crystal	system	functional	remark	result
[In(H2O)6]^3+ + C3H3N2^- <=> [In(C3H4N2)(OH)(H2O)4]^2+ + H2O (aqueous)	ligand, in any protonation state: imidazole	PBE0-D3(BJ)/SMD//B3LYP-D4 with 12 explicit outer waters	the same calculation in ωB97M-V/SMD missed its lab check; the method's mean absolute error on like measurements is 2.2 log units	log K for binding at 25 °C 15.7
second transition state in the aqueous cleavage of the Si-O bond of Si(CH3)(OH)2-OSiH3 (a cluster model of a low-k organosilicate) by H3PO4 with H3O⁺	3 further explicit waters, etchant at 1 mol/L, its parts already together, associative path; at this point: Si-O breaks and H transfer	ωB97M-V/SMD//B3LYP-D4	-	Si-O WBO (bond to leaving group) 0.41; charge of the central Si in Knizia's intrinsic atomic orbital scheme 1.77 e; leaving O atom charge (IAO) -0.91 e
aniline adsorbed on amorphous HfO2 with 6.7 F per nm²	coverage 0.84 × 10¹⁴ cm⁻², molecular state	HSE06-D3//r2SCAN+rVV10	not checked against measurements; one small patch, and a learned potential made the glass; the surface is metastable, as it has a lower form	adsorption energy E_ads (negative = exothermic) -1.67 eV
unimolecular gas-phase decomposition of Ir(CO)(NH3) to Ir(NH3) + CO	-	PBE0-D3(BJ)//ωB97X-D3(BJ)	not checked against measurements	bond dissociation energy (BDE) at 0 K 3.67 eV
clean molybdenum (110) surface	reaction SiMe3(NEt2) → SiMe3* + NEt2* (SiMe3(NEt2) = (diethylamino)trimethylsilane), 1.12 nm² surface unit cell, gas-phase pressure of 10 Pa	transition-state theory on r2SCAN+rVV10	this method missed its lab check on sticking probabilities; crowded by its periodic images; with estimated vibrations	common logarithm of the net per-site reaction rate in s⁻¹ at 150 °C, competition from other reactions ignored 4.3; common logarithm of the net per-site reaction rate in s⁻¹ at 250 °C, competition from other reactions ignored 3.4; common logarithm of the net per-site reaction rate in s⁻¹ at 350 °C, competition from other reactions ignored 2.3; common logarithm of the net per-site reaction rate in s⁻¹ at 450 °C, competition from other reactions ignored 1.5
rock-salt MgO with 2 Be for Mg in 16 formula units	lowest arrangement found, stress-free, space group Cc, pseudocubic axes a ≤ b ≤ c	DFT (LDA)	the same calculation in PBEsol on the r2SCAN+rVV10 structure missed its lab check	optical dielectric constant ε_opt (E ∥ a) 3.15; ε∞ along b 3.15; electronic (ion-clamped) permittivity along c 3.13
a-GaZnO (Ga:Zn = 1:5)	O atom (neighbours Zn at 1.92 Å (which has 3 O), Zn at 1.94 Å (4 O), Zn at 2.00 Å (4 O), Zn at 2.15 Å (5 O); 3.61 Å from the defect) at an O vacancy (charge +1; the missing O was bonded to 5 Zn; nearest metals Zn at 2.2 Å, Zn at 2.2 Å, Zn at 2.3 Å, Zn at 2.4 Å and Zn at 2.7 Å)	LAK on r2SCAN geometries	not checked against measurements; a learned potential made the glass; it may ionize in a larger cell; this form is never the stable one in HSE06	isotropic hyperfine interaction constant of the ¹⁷O nucleus -40.3 MHz; ¹⁷O hyperfine principal value (smallest in magnitude) -31.5 MHz; oxygen-17 principal hyperfine parameter A of intermediate magnitude -31.7 MHz; ¹⁷O hyperfine tensor eigenvalue of greatest magnitude -57.8 MHz
amorphous InGaZnO4 of low density (5.53 g/cm³)	O atom (bonded to 1 In, 1 Ga and 2 Zn; 3.20 Å from the defect) at interstitial H (charge +1; as a hydroxyl; nearest metals Ga at 2.4 Å, Ga at 2.6 Å, Zn at 2.6 Å, Zn at 2.9 Å and Ga at 3.0 Å)	LAK on r2SCAN geometries	such values missed their lab check; a learned potential made the glass	nuclear quadrupole coupling constant C_Q of ¹⁷O 2.36 MHz